{"compound": "Sn(100) on ZrO2(210) (polar orthorhombic hafnia structure)", "method": "r2SCAN+rVV10 with HSE06 band edges", "φBn [eV]": 1.87}
{"compound": "a-Ta₀.₉Sm₀.₁O₂.₄/1L-WS₂ heterojunction", "method": "r2SCAN with hybrid band edges", "remark": "a learned potential made the glass; this method failed its lab check; 4f levels left out", "conduction band offset (Ta₀.₉Sm₀.₁O₂.₄ minus WS₂) [eV]": 0.81, "valence band offset (barrier for holes from WS₂ into Ta₀.₉Sm₀.₁O₂.₄) [eV]": 2.774}
{"compound": "VRh3 on 6H-SiC(000-1)", "method": "r2SCAN with HSE06 band edges", "remark": "this method failed its lab check", "φBn [eV]": 1.86, "φBp [eV]": 1.05}
{"compound": "CuGaS₂(101) with a Pt₂B(0001) overlayer", "method": "r2SCAN+rVV10 with HSE06 band edges", "remark": "this method failed a lab check: a barrier's change between two metals on one substrate", "φBn [eV]": 1.29, "φBp [eV]": 0.90}
{"compound": "Sm contact to GaN(101̄0)", "method": "r2SCAN with HSE06 band edges", "remark": "this method failed its lab check; 4f levels left out", "φBn [eV]": 0.68, "φBp [eV]": 2.48}
{"compound": "SiC₂N₄(111) with a Bi(0001) overlayer", "method": "r2SCAN+rVV10 with HSE06 band edges", "remark": "this method failed a lab check: a barrier's change between two metals on one substrate", "φBn [eV]": 3.21, "φBp [eV]": 2.35}
{"compound": "P-6m2 WN(0001) on P63mc CdSe(10-10)", "method": "r2SCAN+rVV10 with HSE06 band edges", "remark": "this method failed a lab check: a barrier's change between two metals on one substrate", "φBn [eV]": 0.17, "φBp [eV]": 1.29}
{"compound": "6H SiC(101̄0) with a TaNi₂(001) overlayer", "method": "r2SCAN+rVV10 with HSE06 band edges", "remark": "this method failed a lab check: a barrier's change between two metals on one substrate", "φBn [eV]": 1.36, "φBp [eV]": 1.56}
{"compound": "V contact to CdZnTe₂(110)", "method": "r2SCAN with HSE06 band edges", "remark": "this method failed a lab check: a barrier's change between two contacts on one III–V crystal; this method failed a lab check: a barrier's change between two nitrides or other such compounds on Si or Ge", "φBn [eV]": 0.27, "φBp [eV]": 1.20}
{"compound": "scheelite-type PbWO₄(001) with a Co(0001) overlayer", "method": "r2SCAN+rVV10 with HSE06 band edges", "φBn [eV]": 1.45}
{"compound": "a-Dy₀.₆Ga₀.₄O₁.₅/Si heterojunction", "method": "r2SCAN with hybrid band edges", "remark": "a learned potential made the glass; this method failed its lab check; 4f levels left out", "conduction band offset (Dy₀.₆Ga₀.₄O₁.₅ minus Si) [eV]": 1.11, "valence band offset (barrier for holes from Si into Dy₀.₆Ga₀.₄O₁.₅) [eV]": 3.107}
{"compound": "Ni3Si on AlN(0001)", "method": "r2SCAN with HSE06 band edges", "remark": "this method failed its lab check", "φBn [eV]": 3.04, "φBp [eV]": 2.57}
{"compound": "HfSn contact to InGaP₂(001)", "method": "r2SCAN with HSE06 band edges", "remark": "this method failed its lab check", "φBn [eV]": 0.90, "φBp [eV]": 0.84}
{"compound": "NbBO₄(110) with a TaNi₃(010) overlayer", "method": "r2SCAN+rVV10 with HSE06 band edges", "remark": "this method failed a lab check: a barrier's change between two metals on one substrate", "φBn [eV]": 0.46, "φBp [eV]": 3.84}
{"compound": "a-B₀.₉Sc₀.₁O₁.₂₉N₀.₁₄/4H-SiC heterojunction", "method": "r2SCAN with hybrid band edges", "remark": "a learned potential made the glass; this method failed a lab check: barrier for electrons", "conduction band offset (B₀.₉Sc₀.₁O₁.₂₉N₀.₁₄ minus 4H-SiC) [eV]": 3.354}
{"compound": "a-Nb₂Sr₂O₇/Si heterojunction", "method": "r2SCAN with hybrid band edges", "remark": "a learned potential made the glass; this method failed its lab check", "conduction band offset (Nb₂Sr₂O₇ minus Si) [eV]": 0.936, "valence band offset (barrier for holes from Si into Nb₂Sr₂O₇) [eV]": 3.854}
{"compound": "ScB12 on AlN(10-10)", "method": "r2SCAN with HSE06 band edges", "remark": "this method failed its lab check", "φBn [eV]": 2.36, "φBp [eV]": 3.25}
{"compound": "ScH2 on GaN(10-10)", "method": "r2SCAN with HSE06 band edges", "remark": "this method failed its lab check", "φBn [eV]": 1.01, "φBp [eV]": 2.14}
{"compound": "Si₂CN₄(100) with a HgIn(112̄0) overlayer", "method": "r2SCAN+rVV10 with HSE06 band edges", "remark": "this method failed a lab check: a barrier's change between two metals on one substrate", "φBn [eV]": 3.40, "φBp [eV]": 2.37}
{"compound": "ReO₃ contact to Si(110)", "method": "r2SCAN with HSE06 band edges", "remark": "this method failed its lab check", "φBn [eV]": 0.53, "φBp [eV]": 0.59}
{"compound": "a-BeO₀.₆₁N₀.₂₆/1L-WSe₂ heterojunction", "method": "r2SCAN with hybrid band edges", "remark": "a learned potential made the glass; this method failed its lab check", "conduction band offset (BeO0.61N0.26 minus WSe2) [eV]": 3.007, "valence band offset (barrier for holes from WSe2 into BeO0.61N0.26) [eV]": 1.815}
{"compound": "Hf3Si2 on InGaAs2(001)", "method": "r2SCAN with HSE06 band edges", "remark": "this method failed a lab check: a barrier's change between two contacts on one III–V crystal; this method failed a lab check: a barrier's change between two nitrides or other such compounds on Si or Ge", "φBn [eV]": -0.13, "φBp [eV]": 0.65}
{"compound": "InVO₄(001) with a HoRh(110) overlayer", "method": "r2SCAN+rVV10 with HSE06 band edges", "remark": "this method failed a lab check: a barrier's change between two metals on one substrate; 4f levels left out", "φBn [eV]": 0.47, "φBp [eV]": 4.18}
{"compound": "WC contact to 3C-SiC(001)", "expt.": "WC on SiC: Schottky barrier for electrons = 0.89 eV (n-type, CVD WC); WC on SiC (6H): Schottky barrier for holes = 1.81 eV (p-type, contact deposited at 900 C)", "method": "r2SCAN with HSE06 band edges", "remark": "this method failed its lab check", "φBn [eV]": 0.50, "φBp [eV]": 1.73}
{"compound": "YAs contact to β-Ga₂O₃(100)", "method": "r2SCAN with HSE06 band edges", "remark": "this method failed its lab check", "φBn [eV]": 1.87, "φBp [eV]": 2.31}
{"compound": "WSe₂(0001) with a MoGe₂(100) overlayer", "method": "r2SCAN+rVV10 with HSE06 band edges", "remark": "this method failed a lab check: a barrier's change between two metals on one substrate", "φBn [eV]": 1.06, "φBp [eV]": 0.36}
{"compound": "Al substituting for Si at the TiSi(010)/Si(110) interface", "system": "1.59×10¹⁴ cm⁻²", "method": "r2SCAN", "remark": "an idealized interface; this method failed its lab check", "electron SBH [eV]": 0.43, "barrier height for hole injection from the contact [eV]": 0.35}
{"compound": "orthorhombic perovskite-type YAlO₃(001) with a Pd(001) overlayer", "method": "r2SCAN+rVV10 with HSE06 band edges", "φBn [eV]": 4.15}
{"compound": "MoO₃(100) with an InTe(111) overlayer", "method": "r2SCAN+rVV10 with HSE06 band edges", "remark": "this method failed a lab check: a barrier's change between two metals on one substrate", "φBn [eV]": 0.28, "φBp [eV]": 2.92}
{"compound": "Re₃B contact to Si(001)", "method": "r2SCAN with HSE06 band edges", "remark": "this method failed its lab check", "φBn [eV]": 0.42, "φBp [eV]": 0.70}
{"compound": "Be2Fe on GaN(0001)", "method": "r2SCAN with HSE06 band edges", "remark": "this method failed its lab check", "φBn [eV]": 0.43, "φBp [eV]": 2.72}
{"compound": "C49-TiSi2 on Si(110), with segregated Sb", "method": "r2SCAN with HSE06 band edges", "remark": "this method failed its lab check", "φBn [eV]": 0.25, "φBp [eV]": 0.87}